Computed values

With GGA-PBE, we obtain for cubic Cu$_3$Bi [Fm-3m, no. 225] an average DOS within approximately ±0.2 eV of the Fermi level of 0.367 states/eV per atom and a mean magnitude of the group velocity on the Fermi surface of 7.937 10⁵ m/s.

With PBEsol+U, we obtain for rutile CrO$_2$ (+1.5% uniaxial strain along [001], other dimensions held) an average DOS within approximately ±0.2 eV of the Fermi level of 0.135 states/eV per atom, a near-E$_F$ spin polarization of 100 % and a maximum spin magnetic moment on a single atom of 2.359 Bohr magnetons.

Calculations on Na2NiCoAs2 [P-4m2] (-0.75% biaxial strain in the (110) plane) with GGA-PBE yield an average DOS within approximately ±0.2 eV of the Fermi level of 0.668 states/eV per atom, a near-E$_F$ spin polarization of -1.30 %, a maximum spin magnetic moment on a single atom of 1.106 Bohr magnetons, a strain-induced change in total energy of 0.745 meV per atom and an average of the two in-plane principal stresses (tension taken as positive) of -0.717 GPa.

With LDA, we obtain for hexagonal HfSeTe [P-6m2, no. 187] (on the lattice of MoSeTe) an average DOS within approximately ±0.2 eV of the Fermi level of 0.674 states/eV per atom.

Calculations on trigonal PbGeCS [P3m1, no. 156] (-1.5% biaxial strain in the (0001) plane, other dimensions held) with PBEsol+D3(BJ) (remark: doubtful) yield an average DOS within approximately ±0.2 eV of the Fermi level of 0.154 states/eV per atom.

With GGA-PBEsol, we obtain for tetragonal NbRh [P4/mmm, no. 123] an average DOS within approximately ±0.2 eV of the Fermi level of 0.809 states/eV per atom, a mean magnitude of the group velocity on the Fermi surface of 6.151 10⁵ m/s, an isotropically averaged Drude plasma energy of 7.723 eV, a free-carrier plasma energy in the ab plane of 7.662 eV, an intraband plasma energy for polarisation parallel to the c axis of 7.844 eV and a direction-averaged ρλ of 5.635 10⁻¹⁶ Ω m².

Calculations on Ti4Si3Ge [P2/m] (+2.4% biaxial strain in the (001) plane, other dimensions held) with GGA-PBEsol yield an average DOS within approximately ±0.2 eV of the Fermi level of 0.554 states/eV per atom, a strain-induced change in total energy of 12.91 meV per atom and an average of the two in-plane principal stresses (tension taken as positive) of 6.354 GPa.

With vdW-DF-cx, we obtain for In2Ga2AsP3 [Imm2] (at 0.5 GPa) an average DOS within approximately ±0.2 eV of the Fermi level of 0.360 states/eV per atom.

Calculations on tetragonal Mn$_2$Cu$_3$Ni$_3$ [P4mm, no. 99] with LDA yield an average DOS within approximately ±0.2 eV of the Fermi level of 0.385 states/eV per atom, a near-E$_F$ spin polarization of 13.61 % and a maximum spin magnetic moment on a single atom of 3.353 Bohr magnetons.

With LDA, we obtain for rhombohedral CaGa$_2$Sb$_2$ [R-3m, no. 166] an average DOS within approximately ±0.2 eV of the Fermi level of 0.078 states/eV per atom.

Calculations on cubic ZrSe$_2$ [Fm-3m, no. 225] with GGA-PBEsol (remark: doubtful) yield an average DOS within approximately ±0.2 eV of the Fermi level of 0.522 states/eV per atom.

With WC, we obtain for hexagonal LiGd$_2$ZnIn$_2$ [P-6m2, no. 187] an average DOS within approximately ±0.2 eV of the Fermi level of 0.613 states/eV per atom, a near-E$_F$ spin polarization of -26.97 % and a maximum spin magnetic moment on a single atom of 7.533 Bohr magnetons.

With SCAN, we obtain for orthorhombic TiMo$_2$NbSi$_4$ [Pmm2, no. 25] an average DOS within approximately ±0.2 eV of the Fermi level of 0.470 states/eV per atom.

Calculations on orthorhombic ordered Hf$_{0.25}$Zr$_{0.75}$N [Cmmm, no. 65] (+2.25% shear strain between [100] and [001]) with optB88-vdW yield an average DOS within approximately ±0.2 eV of the Fermi level of 0.335 states/eV per atom.

Calculations on rhombohedral ordered Ge$_{0.25}$Si$_{0.75}$C [R3m, no. 160] with GGA-PBEsol yield an average DOS within approximately ±0.2 eV of the Fermi level of 0.096 states/eV per atom.

With r2SCAN+rVV10, we obtain for cubic CoSnF$_6$ [Fm-3m, no. 225] (remark: doubtful: the run may have ended in a false, metastable or unconverged electronic or spin state) an average DOS within approximately ±0.2 eV of the Fermi level of 1.033 states/eV per atom.

With GGA-PBE, we obtain for tetragonal HfZr$_2$N$_3$ [I4/mmm, no. 139] (-2% biaxial strain in the (100) plane) an average DOS within approximately ±0.2 eV of the Fermi level of 0.293 states/eV per atom.

Calculations on BiCuCoSn [P3m1] (on the lattice of AuCuCoSn) with GGA-PBEsol yield an average DOS within approximately ±0.2 eV of the Fermi level of 0.520 states/eV per atom, a mean magnitude of the group velocity on the Fermi surface of 5.740 10⁵ m/s, an isotropically averaged Drude plasma energy of 5.486 eV, a free-carrier plasma energy in the ab plane of 6.153 eV, an intraband plasma energy for polarisation parallel to the c axis of 3.819 eV and a direction-averaged ρλ of 10.54 10⁻¹⁶ Ω m².

Calculations on SnSeTe [P3m1] with PBE+D3(BJ) yield an average DOS within approximately ±0.2 eV of the Fermi level of 0.507 states/eV per atom, an elastic stiffness c11 of 78.70 GPa, an elastic stiffness c12 of 39.28 GPa, an elastic stiffness c13 of 47.75 GPa, an elastic stiffness c33 of 62.77 GPa and an elastic stiffness c44 of -0.23 GPa.

Calculations on rhombohedral ZrTa$_4$C$_5$ [R-3m, no. 166] (+3% biaxial strain in the (0001) plane) with GGA-PBEsol yield an average DOS within approximately ±0.2 eV of the Fermi level of 0.274 states/eV per atom, a strain-induced change in total energy of 35.84 meV per atom and an average of the two in-plane principal stresses (tension taken as positive) of 16.84 GPa.

Calculations on CsCl-type PdIn (at 7.5 GPa) with GGA-PBE yield an average DOS within approximately ±0.2 eV of the Fermi level of 0.346 states/eV per atom and a mean magnitude of the group velocity on the Fermi surface of 10.47 10⁵ m/s.

Calculations on hexagonal Ta$_2$NbWC$_4$ [P-6m2, no. 187] (-1% biaxial strain in the (0001) plane) with GGA-PBE yield an average DOS within approximately ±0.2 eV of the Fermi level of 0.646 states/eV per atom.

With GGA-PBEsol, we obtain for tetragonal MoGe$_2$ an average DOS within approximately ±0.2 eV of the Fermi level of 0.254 states/eV per atom and a mean magnitude of the group velocity on the Fermi surface of 4.031 10⁵ m/s.

Calculations on rock-salt TiC (at 8 GPa) with GGA-PBE yield an average DOS within approximately ±0.2 eV of the Fermi level of 0.147 states/eV per atom.

With GGA-PBEsol, we obtain for tetragonal TaGeSi [I4mm, no. 107] an average DOS within approximately ±0.2 eV of the Fermi level of 0.277 states/eV per atom.

Calculations on a two-dimensional structure of CuGaSeTe with r²SCAN yield an average DOS within approximately ±0.2 eV of the Fermi level of 0.575 states/eV per atom.

Calculations on rhombohedral BaCuF$_2$Cl$_2$ [R-3m, no. 166] with GGA-PBEsol (remark: doubtful) yield an average DOS within approximately ±0.2 eV of the Fermi level of 0.499 states/eV per atom and a near-E$_F$ spin polarization of -96.43 %.

With LDA, we obtain for cubic AuSb$_2$ [Fm-3m, no. 225] (remark: doubtful) an average DOS within approximately ±0.2 eV of the Fermi level of 0.318 states/eV per atom.

With GGA-PBE, we obtain for cubic RuSi$_2$ [Fm-3m, no. 225] (on the lattice of CoSi2) an average DOS within approximately ±0.2 eV of the Fermi level of 0.603 states/eV per atom and a mean magnitude of the group velocity on the Fermi surface of 6.499 10⁵ m/s.

With r2SCAN+rVV10, we obtain for rhombohedral Ge$_2$InSbTe$_5$ [R3m, no. 160] (remark: doubtful) an average DOS within approximately ±0.2 eV of the Fermi level of 0.201 states/eV per atom.

With r²SCAN, we obtain for Sr2InVO6 [P4/mmm] (on the lattice of Ba2InVO6) an average DOS within approximately ±0.2 eV of the Fermi level of 0.081 states/eV per atom.

With LDA, we obtain for hexagonal CuRhP [P-62m, no. 189] an average DOS within approximately ±0.2 eV of the Fermi level of 0.698 states/eV per atom.